Computed values

Crystal; System; Theory; On-site force constant of B (in any direction) [eV/Å²]
3C-silicon carbide; B substituting for Si (BSi), net charge -1 e; HSE06; 16.8